Computed values

Crystal	Case	Method	Remark	Result
Si–O bond cleavage in Si(OH)2F-OSi(OH)3 (a cluster model of SiO2) by HF in aqueous solution	2 further explicit waters, etchant at 1 mol/L, associative path	r²SCAN-D4/SMD//B3LYP-D4	this method missed its lab check	Gibbs free energy of the reactant complex relative to the separated reactants at 25 °C 2.0 kJ mol⁻¹; Gibbs free energy difference ΔG at 25 °C of transition state 1 (Si-F formation accompanied by H transfer) with respect to the sum of the isolated reactants 32.3 kJ mol⁻¹; Gibbs free energy at 25 °C of adduct intermediate Int1 referenced to the infinitely separated reactants 19.2 kJ mol⁻¹; ΔG of TS2 vs. separated reactants (H transfer, 25 °C) 28.7 kJ mol⁻¹; ΔG of the second intermediate vs. separated reactants (adduct, 25 °C) 27.5 kJ mol⁻¹; Gibbs free energy of TS3 (Si-O bond cleavage) relative to the separated reactants at 25 °C 32.9 kJ mol⁻¹
the aqueous cleavage of the Si-F bond of Si(SiH3)3-F (a cluster model of silicon after a halogen's etch) by water	no further explicit waters, etchant at 1 mol/L, direct path with no adduct	ωB97M-V/SMD//B3LYP-D4	this method missed its lab check	Gibbs free energy of the reactant complex relative to the separated reactants at 25 °C 12.1 kJ mol⁻¹; relative free energy of the TS (Si-O formation, Si-F cleavage and H transfer, separated reactants = 0, 25 °C) 126.9 kJ mol⁻¹; Gibbs free energy of the product complex relative to the separated reactants at 25 °C 36.5 kJ mol⁻¹
aqueous-phase hydrolysis of the Si-O linkage by water in the Si(OH)2F-OSiH3 cluster representing SiO2	6 further explicit waters, in pure water, associative path	ωB97M-V/C-PCM//B3LYP-D4	this method missed its lab check	Gibbs free energy of the reactant complex relative to the separated reactants at 25 °C 12.2 kJ mol⁻¹; ΔG_TS1 relative to the sum of the isolated reactants (Si–O bond making, T = 25 °C) 40.5 kJ mol⁻¹; Gibbs free energy at 25 °C of adduct intermediate Int1 referenced to the infinitely separated reactants 35.6 kJ mol⁻¹; ΔG of the second intermediate vs. separated reactants (adduct, 25 °C) 54.8 kJ mol⁻¹; relative free energy ΔG of the adduct INT3 at 25 °C with the separated reactants as reference 48.6 kJ mol⁻¹; Gibbs free energy of the product complex relative to the separated reactants at 25 °C 25.3 kJ mol⁻¹
the aqueous cleavage of the Si-H bond of SiF3-H by HF2⁻ with NH4⁺	3 further explicit waters, etchant at 1 mol/L, its parts already together, associative path	LC-ωPBE-D3(BJ)/SMD//B3LYP-D4	this method missed its lab check	Gibbs free energy of the reactant complex relative to the separated reactants at 25 °C 32.3 kJ mol⁻¹; Gibbs free energy at 25 °C of adduct intermediate Int1 referenced to the infinitely separated reactants 8.4 kJ mol⁻¹; Gibbs energy at 25 °C of the second transition state, where the silicon–fluorine bond forms, referenced to infinitely separated reactants 19.6 kJ mol⁻¹; ΔG of the second intermediate vs. separated reactants (adduct, 25 °C) -3.4 kJ mol⁻¹; relative free energy ΔG of the adduct INT3 at 25 °C with the separated reactants as reference -20.0 kJ mol⁻¹; TS4 free energy relative to the separate reactants at 25 °C (Si-F forms, H transfer) 8.3 kJ mol⁻¹
Ge(GeH3)3-GeH3 germanium cluster model with its Ge-Ge bond oxidized by peroxyacetic acid and HF in aqueous solution	3 further explicit waters, etchant at 1 mol/L, its parts already together, one-step oxidation	ωB97M-V/SMD//B3LYP-D4	this method missed its lab check	Gibbs free energy of the reactant complex relative to the separated reactants at 25 °C 16.3 kJ mol⁻¹; Gibbs free energy of the product complex relative to the separated reactants at 25 °C -324.2 kJ mol⁻¹
Si-Br scission by OH⁻ (aq., Si(SiH3)3-Br cluster for post-halogen-etch Si)	4 further explicit waters, etchant at 1 mol/L, direct path with no adduct	PBE0-D3(BJ)/SMD//B3LYP-D4	this method missed its lab check	Gibbs free energy of the reactant complex relative to the separated reactants at 25 °C 33.6 kJ mol⁻¹; Gibbs free energy of the product complex relative to the separated reactants at 25 °C -83.3 kJ mol⁻¹
aqueous-phase scission of the Si-O linkage by F⁻ in the Si(CH3)(OH)2-OSiH3 cluster representing a low-κ organosilicate dielectric	6 further explicit waters, etchant at 1 mol/L, associative path	r²SCAN-D4/SMD//B3LYP-D4	this method missed its lab check	Gibbs free energy of the reactant complex relative to the separated reactants at 25 °C -6.4 kJ mol⁻¹; ΔG_TS1 relative to the sum of the isolated reactants (Si–F bond making, T = 25 °C) 35.9 kJ mol⁻¹; G(adduct intermediate) − G(separated reactants) at 25 °C 32.0 kJ mol⁻¹; Gibbs free energy of TS2 (Si–O bond cleavage) relative to the separated reactants at 25 °C 52.5 kJ mol⁻¹; Gibbs free energy of the product complex relative to the separated reactants at 25 °C 8.5 kJ mol⁻¹
HF2⁻-mediated Si–O bond scission in aqueous SiF3-OHf(OH)3 (a molecular model of hafnium silicate)	3 further explicit waters, etchant at 1 mol/L, associative path	r²SCAN-D4/SMD//B3LYP-D4	this method missed its lab check; includes the metal's uptake of water; the metal may hold too few waters; forms with a further bridge, which can be much lower, were left out	Gibbs free energy of the reactant complex relative to the separated reactants at 25 °C -54.3 kJ mol⁻¹; ΔG_TS1 relative to the sum of the isolated reactants (Si–F bond making, T = 25 °C) -46.0 kJ mol⁻¹; Gibbs free energy at 25 °C of adduct intermediate Int1 referenced to the infinitely separated reactants -75.9 kJ mol⁻¹; ΔG‡ of TS2 (Si–F bond making with H transfer, 25 °C) measured from the separated reactants -35.1 kJ mol⁻¹; ΔG of the second intermediate vs. separated reactants (adduct, 25 °C) -70.0 kJ mol⁻¹; free energy at 25 °C of the third activated complex (2 hydrogen transfers) with the separated reactants taken as zero -53.2 kJ mol⁻¹
the aqueous oxidation of the Si-Si bond of Si(OH)3-Si(SiH3)(GeH3)2 (a cluster model of SiGe) by H2O2	3 further explicit waters, etchant at 1 mol/L, multistep oxidation	ωB97M-V/C-PCM//B3LYP-D4	this method missed its lab check	Gibbs free energy of the reactant complex relative to the separated reactants at 25 °C 19.8 kJ mol⁻¹; Gibbs free energy difference ΔG at 25 °C of transition state 1 (Si-O formation accompanied by H transfer) with respect to the sum of the isolated reactants 80.4 kJ mol⁻¹; G(adduct intermediate) − G(separated reactants) at 25 °C 82.2 kJ mol⁻¹; ΔG‡ of TS2 measured from the separated reactants at 25 °C (Si–O formation with Si–Si and O–O scission and 2 H transfers) 100.2 kJ mol⁻¹; Gibbs free energy of the product complex relative to the separated reactants at 25 °C -498.9 kJ mol⁻¹
the aqueous cleavage of the Si-N bond of Si(NH2)2(OH)-NH2 (a cluster model of silicon nitride) by HO2⁻ (keeping its O-O bond)	3 further explicit waters, etchant at 1 mol/L, associative path	LC-ωPBE-D3(BJ)/SMD//B3LYP-D4	this method missed its lab check	Gibbs free energy of the reactant complex relative to the separated reactants at 25 °C 4.2 kJ mol⁻¹; ΔG_TS1 relative to the sum of the isolated reactants (Si–O bond making, T = 25 °C) 40.6 kJ mol⁻¹; Gibbs free energy at 25 °C of adduct intermediate Int1 referenced to the infinitely separated reactants 20.3 kJ mol⁻¹; ΔG of TS2 vs. separated reactants (H transfer, 25 °C) 30.8 kJ mol⁻¹; ΔG of the second intermediate vs. separated reactants (adduct, 25 °C) 9.1 kJ mol⁻¹; free energy of the third activated complex (H transfer) relative to the sum of the individual reactant free energies at 25 °C 12.9 kJ mol⁻¹
the aqueous cleavage of the Si-Si bond of SiH2(SiH3)-SiH3 (a cluster model of silicon) by OH⁻	2 further explicit waters, etchant at 1 mol/L, associative path	DLPNO-CCSD(T)/CBS//B3LYP-D4 plus ωB97M-V/SMD solvation	this method missed its lab check	Gibbs free energy of the reactant complex relative to the separated reactants at 25 °C 33.1 kJ mol⁻¹; ΔG_TS1 relative to the sum of the isolated reactants (Si–O bond making, T = 25 °C) 42.4 kJ mol⁻¹; Gibbs free energy at 25 °C of adduct intermediate Int1 referenced to the infinitely separated reactants 27.7 kJ mol⁻¹; ΔG‡ of TS2 (Si–Si scission, 25 °C) measured from the separated reactants 43.8 kJ mol⁻¹; ΔG of the second intermediate vs. separated reactants (bond broken, new group bound to the center, 25 °C) 27.7 kJ mol⁻¹; free energy of the third activated complex (H transfer) relative to the sum of the individual reactant free energies at 25 °C 31.0 kJ mol⁻¹
aqueous cleavage of the Si-B bond of SiF3-BH3⁻ (a cluster model of boron-doped silicon) by water	3 further explicit waters, in pure water, associative path	DLPNO-CCSD(T)/CBS//B3LYP-D4 plus ωB97M-V/SMD solvation	this method missed its lab check	Gibbs free energy of the reactant complex relative to the separated reactants at 25 °C 27.1 kJ mol⁻¹; first transition-state Gibbs energy referenced to infinitely separated reactants (silicon–oxygen bond formation and 2 hydrogen transfers, 25 °C) 135.1 kJ mol⁻¹; Gibbs free energy at 25 °C of adduct intermediate Int1 referenced to the infinitely separated reactants 112.8 kJ mol⁻¹; ΔG of TS2 vs. separated reactants (H transfer, 25 °C) 147.4 kJ mol⁻¹; ΔG of the second intermediate vs. separated reactants (adduct, 25 °C) 4.6 kJ mol⁻¹; Gibbs free energy of TS3 (Si-B bond cleavage) relative to the separated reactants at 25 °C 24.4 kJ mol⁻¹
hydrolysis of the silicon-oxygen (Si-O) bond of the SiO2 model cluster Si(OSiH3)2F-OSiH3 in water, promoted by ethanoic acid	3 further explicit waters, etchant at 1 mol/L, associative path	r²SCAN-D4/SMD//B3LYP-D4	this method missed its lab check	Gibbs free energy of the reactant complex relative to the separated reactants at 25 °C 30.8 kJ mol⁻¹; ΔG_TS1 relative to the sum of the isolated reactants (Si–O bond making, T = 25 °C) 47.8 kJ mol⁻¹; G(adduct intermediate) − G(separated reactants) at 25 °C 35.1 kJ mol⁻¹; ΔG(TS2, Si–O cleavage + 2 H transfers) vs. separated reactants at 25 °C 54.1 kJ mol⁻¹; Gibbs free energy of the product complex relative to the separated reactants at 25 °C 30.0 kJ mol⁻¹
aqueous cleavage of the Si-O bond of Si(OH)2F-OH by HF2⁻ with NH4⁺	3 further explicit waters, etchant at 1 mol/L, its parts already together, associative path	ωB97M-V/SMD//B3LYP-D4	this method missed its lab check	Gibbs free energy of the reactant complex relative to the separated reactants at 25 °C 4.0 kJ mol⁻¹; Gibbs free energy difference ΔG at 25 °C of transition state 1 (Si-F formation accompanied by H transfer) with respect to the sum of the isolated reactants 29.4 kJ mol⁻¹; Gibbs free energy at 25 °C of adduct intermediate Int1 referenced to the infinitely separated reactants 7.9 kJ mol⁻¹; ΔG of the second intermediate vs. separated reactants (adduct, 25 °C) 20.7 kJ mol⁻¹; Gibbs free energy of TS3 (Si-O bond cleavage) relative to the separated reactants at 25 °C 27.2 kJ mol⁻¹; Gibbs free energy of the product complex relative to the separated reactants at 25 °C -14.8 kJ mol⁻¹
the aqueous cleavage of the Hf-O bond of HfF3-OHf(OH)3 (a cluster model of HfO2) by F⁻	3 further explicit waters, etchant at 1 mol/L, a path on which the metal first binds the new group	PBE0-D3(BJ)/SMD//B3LYP-D4	this method missed its lab check; includes the metal's uptake of water; the metal may hold too few waters; forms with a further bridge, which can be much lower, were left out	Gibbs free energy of the reactant complex relative to the separated reactants at 25 °C -77.5 kJ mol⁻¹; ΔG_TS1 relative to the sum of the isolated reactants (Hf–F bond making, T = 25 °C) -52.6 kJ mol⁻¹; relative Gibbs energy ΔG of the intermediate (bond uncleaved, incoming non-water group bound to the metal, 25 °C, separated reactants as zero) -135.4 kJ mol⁻¹; Gibbs free energy of TS2 (Hf–O bond cleavage) relative to the separated reactants at 25 °C -69.6 kJ mol⁻¹; Gibbs free energy of the product complex relative to the separated reactants at 25 °C -100.5 kJ mol⁻¹
the aqueous cleavage of the Si-O bond of Si(OH)3-OSi(OH)3 (a cluster model of SiO2) by HF	no further explicit waters, etchant at 1 mol/L, associative path	DLPNO-CCSD(T)/CBS//B3LYP-D4 plus ωB97M-V/SMD solvation	this method missed its lab check	Gibbs free energy of the reactant complex relative to the separated reactants at 25 °C 6.5 kJ mol⁻¹; Gibbs free energy difference ΔG at 25 °C of transition state 1 (Si-F formation accompanied by H transfer) with respect to the sum of the isolated reactants 102.6 kJ mol⁻¹; G(adduct intermediate) − G(separated reactants) at 25 °C 8.2 kJ mol⁻¹; G(TS2) − G(separated reactants) for Si–O bond breaking with H transfer at 25 °C 100.3 kJ mol⁻¹; Gibbs free energy of the product complex relative to the separated reactants at 25 °C -4.3 kJ mol⁻¹
cleavage of the Si–Si bond in the Si cluster model Si(SiH3)(OH)2-SiH3 by HF in water	4 further explicit waters, etchant at 1 mol/L, associative path	ωB97M-V/C-PCM//B3LYP-D4	this method missed its lab check	Gibbs free energy of the reactant complex relative to the separated reactants at 25 °C 21.7 kJ mol⁻¹; ΔG_TS1 relative to the sum of the isolated reactants (Si–F bond making, T = 25 °C) 69.4 kJ mol⁻¹; G(adduct intermediate) − G(separated reactants) at 25 °C 48.3 kJ mol⁻¹; ΔG(25 °C) for separated reactants → TS2 (2 H transfers accompanying Si–Si cleavage) 78.9 kJ mol⁻¹; Gibbs free energy of the product complex relative to the separated reactants at 25 °C -113.3 kJ mol⁻¹
the aqueous oxidation of the Si-Ge bond of Si(GeH3)2(OH)-GeH3 (a cluster model of SiGe) by H2O2 with NH3	3 further explicit waters, etchant at 1 mol/L, its parts already together, multistep oxidation	PBE0-D3(BJ)/SMD//B3LYP-D4	this method missed its lab check	Gibbs free energy of the reactant complex relative to the separated reactants at 25 °C 9.4 kJ mol⁻¹; ΔG_TS1 relative to the sum of the isolated reactants (Si–O bond making, T = 25 °C) 71.7 kJ mol⁻¹; G(adduct intermediate) − G(separated reactants) at 25 °C 34.5 kJ mol⁻¹; relative Gibbs energy of TS2 at 25 °C (forming Ge–O, breaking Si–Ge and O–O, transferring H, separated reactants = 0) 48.1 kJ mol⁻¹; Gibbs free energy of the product complex relative to the separated reactants at 25 °C -413.6 kJ mol⁻¹
the aqueous cleavage of the Cd-S bond of Cd(OH)(H2O)2-SH (a cluster model of CdS) by HF	3 further explicit waters, etchant at 1 mol/L, a path on which the metal first binds the new group	ωB97M-V/SMD//B3LYP-D4	this method missed its lab check; includes the metal's uptake of water; the metal may hold too few waters	Gibbs free energy of the reactant complex relative to the separated reactants at 25 °C -41.2 kJ mol⁻¹; ΔG_TS1 relative to the sum of the isolated reactants (Cd–F bond making, T = 25 °C) -29.0 kJ mol⁻¹; relative Gibbs energy ΔG of the intermediate (bond uncleaved, incoming non-water group bound to the metal, 25 °C, separated reactants as zero) -39.5 kJ mol⁻¹; Gibbs free energy of TS2 (Cd–S bond cleavage) relative to the separated reactants at 25 °C 22.8 kJ mol⁻¹; Gibbs free energy of the product complex relative to the separated reactants at 25 °C 11.9 kJ mol⁻¹
HF2⁻-mediated Mo–O bond scission in the MoO3 model cluster MoO2(OH)-OMoO2OH in water	2 further explicit waters, etchant at 1 mol/L, a path on which the metal first binds the new group	r²SCAN-D4/SMD//B3LYP-D4	this method missed its lab check; includes the metal's uptake of water; the metal may hold too few waters; forms with a further bridge, which can be much lower, were left out	Gibbs free energy of the reactant complex relative to the separated reactants at 25 °C -28.7 kJ mol⁻¹; ΔG_TS1 relative to the sum of the isolated reactants (Mo–F bond making, T = 25 °C) -20.4 kJ mol⁻¹; G(first intermediate) − G(separated reactants) at 25 °C (intermediate with the bond intact and a new non-water group on the metal) -49.1 kJ mol⁻¹; ΔG‡ of TS2 (Mo–F bond making with H transfer, 25 °C) measured from the separated reactants -38.4 kJ mol⁻¹; Gibbs energy of the 2nd intermediate with respect to the infinitely separated reactants at 25 °C (bond retained, new group other than water coordinated to the metal) -49.0 kJ mol⁻¹; free energy of the third activated complex (H transfer) relative to the sum of the individual reactant free energies at 25 °C -39.9 kJ mol⁻¹
the aqueous cleavage of the Ge-Ge bond of GeH2(GeH3)-GeH3 (a cluster model of germanium) by OH⁻	6 further explicit waters, etchant at 1 mol/L, direct path with no adduct	LC-ωPBE-D3(BJ)/SMD//B3LYP-D4	this method missed its lab check	Gibbs free energy of the reactant complex relative to the separated reactants at 25 °C 22.7 kJ mol⁻¹; ΔG of the intermediate vs. separated reactants (bond broken, new group bound to the center, 25 °C) 96.8 kJ mol⁻¹; ΔG of TS2 vs. separated reactants (H transfer, 25 °C) 117.0 kJ mol⁻¹; Gibbs free energy of the product complex relative to the separated reactants at 25 °C 36.4 kJ mol⁻¹
the aqueous cleavage of the Si-O bond of SiF3-OSiH3 (a cluster model of SiO2) by H3PO4 with H3O⁺	3 further explicit waters, etchant at 1 mol/L, its parts already together, associative path	r²SCAN-D4/SMD//B3LYP-D4	this method missed its lab check	Gibbs free energy of the reactant complex relative to the separated reactants at 25 °C 32.2 kJ mol⁻¹; ΔG_TS1 relative to the sum of the isolated reactants (Si–O bond making, T = 25 °C) 43.2 kJ mol⁻¹; Gibbs free energy at 25 °C of adduct intermediate Int1 referenced to the infinitely separated reactants 23.6 kJ mol⁻¹; ΔG of TS2 vs. separated reactants (H transfer, 25 °C) 37.6 kJ mol⁻¹; ΔG of the second intermediate vs. separated reactants (adduct, 25 °C) 37.8 kJ mol⁻¹; Gibbs free energy of the product complex relative to the separated reactants at 25 °C 35.2 kJ mol⁻¹
the aqueous oxidation of the Si-H bond of Si(OSiH3)3-H (a cluster model of silicon's native oxide) by Br2	3 further explicit waters, etchant at 1 mol/L, one-step oxidation	LC-ωPBE-D3(BJ)/SMD//B3LYP-D4	this method missed its lab check	Gibbs free energy of the reactant complex relative to the separated reactants at 25 °C 31.4 kJ mol⁻¹; Gibbs energy of the transition state relative to the separated reactants (Si-O forms, H-Br forms, Si-H breaks and Br-Br breaks, 25 °C) 65.1 kJ/mol; Gibbs free energy of the product complex relative to the separated reactants at 25 °C -233.4 kJ mol⁻¹
aqueous H2SO5 oxidation of the Si-C bond in a Si(OH)2F-CH3 cluster representing low-k SiCOH	3 further explicit waters, etchant at 1 mol/L, its parts already together, multistep oxidation	ωB97M-V/SMD//B3LYP-D4	this method missed its lab check	Gibbs free energy of the reactant complex relative to the separated reactants at 25 °C 16.8 kJ mol⁻¹; G(adduct intermediate) − G(separated reactants) at 25 °C 66.4 kJ mol⁻¹; Gibbs free energy of the product complex relative to the separated reactants at 25 °C -317.8 kJ mol⁻¹
the aqueous cleavage of the Sb-O bond of Sb(OH)2-OSb(OH)2 (a cluster model of the native oxide of a III-V compound of Sb) by H3PO4	3 further explicit waters, etchant at 1 mol/L, associative path	ωB97M-V/SMD//B3LYP-D4	this method missed its lab check	Gibbs free energy of the reactant complex relative to the separated reactants at 25 °C 5.4 kJ mol⁻¹
the aqueous cleavage of the Ge-Si bond of Ge(SiH3)2(OH)-SiH3 (a cluster model of SiGe) by F⁻ with NH4⁺	3 further explicit waters, etchant at 1 mol/L, its parts already together, direct path with no adduct	PBE0-D3(BJ)/SMD//B3LYP-D4	this method missed its lab check	Gibbs free energy of the reactant complex relative to the separated reactants at 25 °C 20.7 kJ mol⁻¹; ΔG of the intermediate vs. separated reactants (bond broken, new group bound to the center, 25 °C) 134.7 kJ mol⁻¹; ΔG of TS2 vs. separated reactants (H transfer, 25 °C) 133.9 kJ mol⁻¹; Gibbs free energy of the product complex relative to the separated reactants at 25 °C 45.1 kJ mol⁻¹
the aqueous oxidation of the Si-Si bond of Si(SiH3)2F-SiH3 (a cluster model of silicon) by H2O2 with HCl	3 further explicit waters, etchant at 1 mol/L, its parts already together, one-step oxidation	ωB97M-V/C-PCM//B3LYP-D4	this method missed its lab check	Gibbs free energy of the reactant complex relative to the separated reactants at 25 °C 23.0 kJ mol⁻¹; Gibbs energy of the transition state relative to the separated reactants (2 Si-O bonds form, Si-Si breaks, O-O breaks and 2 H transfers, 25 °C) 115.0 kJ mol⁻¹; Gibbs free energy of the product complex relative to the separated reactants at 25 °C -507.2 kJ mol⁻¹
aqueous oxidation of the Si-Sb bond of SiH2(OH)-SbH2 (a cluster model of antimony-doped silicon) by H2O2 with F⁻	3 further explicit waters, etchant at 1 mol/L, its parts already together, multistep oxidation	PBE0-D3(BJ)/SMD//B3LYP-D4	this method missed its lab check; a structure keeps a stray imaginary mode	Gibbs free energy of the reactant complex relative to the separated reactants at 25 °C 3.5 kJ mol⁻¹
In–N bond cleavage in InCl2(H2O)-NHIn(OH)2(H2O) (a cluster model of InN) by H3PO4 in aqueous solution	3 further explicit waters, etchant at 1 mol/L, a path on which the metal first binds the new group	ωB97M-V/C-PCM//B3LYP-D4	this method missed its lab check; includes the metal's uptake of water; the metal may hold too few waters; forms with a further bridge, which can be much lower, were left out	Gibbs free energy of the reactant complex relative to the separated reactants at 25 °C -64.3 kJ mol⁻¹; ΔG_TS1 relative to the sum of the isolated reactants (In–O bond making, T = 25 °C) -61.3 kJ mol⁻¹; G(first intermediate) − G(separated reactants) at 25 °C (intermediate with the bond intact and a new non-water group on the metal) -98.0 kJ mol⁻¹; Gibbs energy at 25 °C of the second transition state, where the indium–oxygen bond forms, referenced to infinitely separated reactants -91.4 kJ mol⁻¹; Gibbs energy of the 2nd intermediate with respect to the infinitely separated reactants at 25 °C (bond retained, new group other than water coordinated to the metal) -88.3 kJ mol⁻¹; Gibbs energy of the third transition state relative to the separated reactants (In-N breaks, In-O breaks and H transfer, 25 °C) -30.8 kJ/mol
the aqueous cleavage of the In-O bond of [In(OH)3-OSi(OH)3]⁻ (a cluster model of a silicate of In) by HF with H3O⁺	3 further explicit waters, etchant at 1 mol/L, its parts already together, a path on which the metal first binds the new group	PBE0-D3(BJ)/SMD//B3LYP-D4	this method missed its lab check; includes the metal's uptake of water; the metal may hold too few waters; forms with a further bridge, which can be much lower, were left out	Gibbs free energy of the reactant complex relative to the separated reactants at 25 °C -92.0 kJ mol⁻¹
HCl-mediated splitting of the Sn–O bond in the SnF3-OSi(OH)3 cluster model of tin silicate in aqueous media	3 further explicit waters, etchant at 1 mol/L, its parts already together, a path on which the metal first binds the new group	ωB97M-V/SMD//B3LYP-D4	this method missed its lab check; includes the metal's uptake of water; the metal may hold too few waters; forms with a further bridge, which can be much lower, were left out	Gibbs free energy of the reactant complex relative to the separated reactants at 25 °C -103.1 kJ mol⁻¹; ΔG_TS1 relative to the sum of the isolated reactants (Sn–Cl bond making, T = 25 °C) -65.4 kJ mol⁻¹; G(first intermediate) − G(separated reactants) at 25 °C (intermediate with the bond intact and a new non-water group on the metal) -138.1 kJ mol⁻¹; ΔG of TS2 vs. separated reactants (H transfer, 25 °C) -133.2 kJ mol⁻¹; Gibbs energy of the 2nd intermediate with respect to the infinitely separated reactants at 25 °C (bond retained, new group other than water coordinated to the metal) -136.5 kJ mol⁻¹; Gibbs free energy of TS3 (Sn-O bond cleavage) relative to the separated reactants at 25 °C -96.2 kJ mol⁻¹
Sn–O bond cleavage in Sn(OH)F2-OSn(OH)3 (a cluster model of SnO2) by HF in aqueous solution	3 further explicit waters, etchant at 1 mol/L, a path on which the metal first binds the new group	LC-ωPBE-D3(BJ)/SMD//B3LYP-D4	this method missed its lab check; includes the metal's uptake of water; the metal may hold too few waters; forms with a further bridge, which can be much lower, were left out	Gibbs free energy of the reactant complex relative to the separated reactants at 25 °C -116.0 kJ mol⁻¹; ΔG_TS1 relative to the sum of the isolated reactants (Sn–F bond making, T = 25 °C) -74.4 kJ mol⁻¹; relative Gibbs energy ΔG of the intermediate (bond uncleaved, incoming non-water group bound to the metal, 25 °C, separated reactants as zero) -160.7 kJ mol⁻¹; Gibbs free energy of TS2 (Sn–O bond cleavage) relative to the separated reactants at 25 °C -95.3 kJ mol⁻¹; Gibbs free energy of the product complex relative to the separated reactants at 25 °C -131.6 kJ mol⁻¹